Crystal	Symmetry	Case	Functional	Remark	Electron affinity [eV]
BaCaSn	-	(001) film, thickness ≈ 10 Å, Sr substituted for the outermost Ba	r2SCAN	-	2.2
YFBr₂	-	I incorporated on the Br sublattice in a sheet, substituted fraction x = 1/18	HSE06	-	3.3
cubic Sr₂AuBi(110) slab	Fm3̄m	5.6 Å thick	r2SCAN	-	2.7
monoclinic lanthanum(III) selenide(010) slab	P2₁/m	10.6 Å thick	LDA	-	4.4
rhombohedral magnesium telluride	R3̄m	sheet, 2-layer	rVV10	-	3.4
tetragonal Ca₄BiTe₂Br(100) slab	I4/mmm	9.4 Å thick	HISS+SOC	-	2.2
orthorhombic BaCu₂Te₂(010) slab	Pnma	4.4 Å thick	HSEsol	-	2.4
tetragonal magnesium sulfate(110) slab	I4₁/amd	9.3 Å thick	HISS	-	1.9
monoclinic SbSeCl	P2₁/m	sheet, 1L	r²SCAN+D3(BJ)	doubtful: it relaxed to a cell whose proportions differ from the given one's by over 8%	5.4
rhombohedral neodymium oxyfluoride(112̄0) slab	-	5.9 Å thick	PBEsol	doubtful: the run may have ended in a false, metastable or unconverged electronic or spin state	2.6
K4HgP2	R-3m	(11-20) surface, 14.0 Å film	WC	-	1.5
monoclinic TaMoReSe₆	Cm	sheet, 2-layer	optB88-vdW	-	4.4
monoclinic Ge₃SiC(010) slab	Cm	7.3 Å thick	MS-B86bl	-	4.3
monoclinic CsHgBrI₂(010) slab	P2₁/m	10.1 Å thick	v2-sregTM	-	3.7
Ba2GeO2S2	P21/m	(010) surface, 12.2 Å film	HSE06	-	1.9
tetragonal Zr₂Pt₂GaBi(110) slab	I4̄2d	11.2 Å thick	r²SCAN+rVV10	-	4.0
CoC4N2H4Cl2	-	neutral C-on-Cl antisite in a sheet, 26-atom cell	TASK	doubtful	3.5
orthorhombic strontium zinc oxide(100) slab	Pnma	8.7 Å thick	BEEF-vdW	doubtful: the cells may differ in a second way, such as a distortion that only some of them made, so their differences needn't come from the stated change	4.1
monoclinic CsTlTeSe₂(010) slab	C2/m	5.4 Å thick	PBEsol+D3(BJ)	-	2.5
vanadium diselenide	-	I incorporated on the Se sublattice in a sheet, I doping level: 12.5%	optB86b-vdW+U	doubtful	5.0
NaCaClBr2	Cmcm	(100) surface, 4.1 Å film	HSEsol	-	2.5
Hf2S3Se	Pm	sheet, 1 layer	optB88-vdW	-	5.2
monoclinic ordered LiTe₀.₅S₁.₅(001) slab	P2₁/c	3.8 Å thick	rMS-RPBEl	-	3.6
tetragonal americium oxychloride(100) slab	P4/nmm	5.9 Å thick	HSE06	doubtful	3.1
cubic CoAsTe(001) slab	P2₁3	8.9 Å thick	HISS	-	4.4
monoclinic ordered MgBr₀.₅I₁.₅	Pm	sheet, 1L	TASK	-	1.0
tetragonal SrH₄N₂(110) slab	I4₁/amd	7.7 Å thick	r2SCAN	-	1.5
orthorhombic Cs₂HgClBr₃(100) slab	Immm	13.6 Å thick	PBEsol	-	4.2
LiSrBi	P4/nmm	(100) surface, 9.6 Å film	r2SCAN	-	2.7
rhombohedral RbLaS₂(112̄0) slab	R3̄m	4.3 Å thick	HSE06	-	1.6
rhombohedral germanium phosphide	R3̄m	sheet, 1L	r2SCAN	-	4.4
tetragonal Sr₂Sb₂Te(101) slab	I4/mmm	4.2 Å thick	HISS	-	2.6